Computed values

According to DD-RSH-CAM, a W$_\text{Li}$ center in ferroelectric lithium tantalate (remark: an unsure finite-size correction) has a zero-phonon line for hole capture in charge state +4 of 3.78 eV, a relaxation energy for hole capture in charge state +4 of 1.31 eV, a mean phonon energy of the q → q + 1 hole-capture transition with q = +4 of 78 meV, a lower limit on the Huang–Rhys factor for hole capture by a center of charge +4 of 16.8, a classical hole capture barrier from the configuration coordinate diagram (initial charge +4) of 1.16 eV and a free-to-bound emission peak (radiative hole capture, initial q = +4) of 2.47 eV.